Simulation summary

Crystal  System  Method  Remark  Result
parallel-plate capacitor of wurtzite-type Al0.67Sc0.33N(0001) with both Pt(111) plates grounded  8 cation planes thick, ordered alloy with zigzag chains of the rarer cation, fcc Pt strained to fit the film, abrupt single-domain model, polarized from bottom to top, with one added H atom in the layer of cation plane 2 from the bottom, one per 55 Å², neutral cell  r2SCAN+rVV10  not checked against measurements  distance from the added H to the nearest Sc after relaxation 2.20 Å; distance from the added H to the nearest N after relaxation 1.03 Å; distance from the added H to the nearest Al after relaxation 2.14 Å
zincite (zinc monoxide)  Zn monovacancy next to a S substitutional on O (V_Zn–S_O), charge -2, Cs symmetry, further mode above the host's phonon bands: the 2nd highest of 3, largest on an O with 3 Zn as neighbours  r²SCAN  -  harmonic vibrational frequency 634 cm^-1